First-principles data

* BaPdSn2 (space group Cmcm): DFT (r2SCAN) net spin moment 0.00 μB per atom
* K$_3$Mn$_5$Na$_2$O$_{10}$ (space group Pmmn): r2SCAN+U+rVV10 net spin moment 0.00 μB per atom